Calculated properties

| Formula | Symmetry | Case | Theory | Remark | Result |
|---|---|---|---|---|---|
| aluminium nitride | - | vacancy on the Al sublattice paired with S replacing N, charge +1, spin 3/2, about Cs symmetry, nucleus: S with 3 Al at 2.26 to 2.30 Å, part of the defect, 2.93 Å from the atom with the most spin | r2SCAN on HSE06 geometries | the ground state is unsure | e²Qq/h of ³³S -4.38 MHz; net spin within the atom's Voronoi cell 0.168 electrons |
| cubic carbon | Fd-3m | S substitutional paired with a Mg substitutional, charge -1, spin 1/2, about Cs symmetry, nucleus: S with 3 C at 1.71 to 1.84 Å and 1 Mg at 2.12 Å, part of the defect and with the most spin | PBEsol on HSE06 geometries | this charge is never the stable one; probably depends on the cell's size; the sign means little, as η is near 1 | e²Qq/h of ³³S -20.8 MHz |